Computed values

| compound | symmetry | theory | colour CIELAB (L*) | colour CIELAB (a*) | colour CIELAB (b*) | colour CIELAB (C*) |
|---|---|---|---|---|---|---|
| Sr3Ca3Zn4 | Amm2 | r2SCAN | 89 | 1 | 0.00 | 1 |
| FeIr2 | I4/mmm | r2SCAN | 87 | 0.00 | 1 | 1 |
| InGa6Sn | Amm2 | r2SCAN | 94 | 0.00 | -2 | 2 |
| V4Mn3Rh | P4/mmm | r2SCAN | 77 | 2 | 2 | 3 |
| Fe2NiPt3 | Cmmm | r2SCAN | 83 | 0.00 | -2 | 2 |
| SrIn | Cmcm | r2SCAN | 79 | 1 | 1 | 1 |
| ZrSe | P63/mmc | r2SCAN | 76 | -2 | 4 | 4 |
| ScMg4Zn7 | P3m1 | r2SCAN | 88 | 0.00 | -1 | 1 |
| Zr6In5Ga | Immm | r2SCAN | 74 | 3 | 1 | 3 |
| La4PdPTe2 | P2/m | r²SCAN+rVV10 | 63 | -6 | 3 | 7 |
| SrNb2Ir2 | I4/mmm | r2SCAN | 72 | 1 | -4 | 4 |
| Mg7Pt2Au2 | Imm2 | r2SCAN | 86 | 3 | 1 | 3 |
| CuV2Se4 | Fd-3m | r2SCAN | 61 | -3 | -6 | 6 |
| NbCuGa | P21/m | r2SCAN | 77 | 1 | -1 | 1 |
| Ti2NbZn3 | P4/mmm | r2SCAN | 76 | 1 | -3 | 3 |
| Zr2CSb | P63/mmc | r2SCAN | 76 | 5 | 5 | 7 |
| Sc6Rh5Au | Cmmm | r2SCAN | 71 | 9 | 18 | 20 |
| Sr2Ru3B5 | C2 | r2SCAN | 70 | -2 | 0.00 | 2 |
| YIrCuSi2 | I-4m2 | r2SCAN | 74 | 2 | 7 | 7 |
| Sr2Pt4SnBi3 | P-4m2 | r²SCAN+rVV10 | 78 | 0.00 | 13 | 13 |
| ScMgIn2 | Cmcm | r2SCAN | 81 | 1 | 3 | 3 |
| YScMg6 | P4/mmm | r2SCAN | 82 | 0.00 | 5 | 5 |
| ThCr2Si2-type LaIr2Si2 | - | r2SCAN | 71 | 0.00 | 0.00 | 0.00 |
| CaRhPt | Imma | r2SCAN | 84 | 2 | 4 | 4 |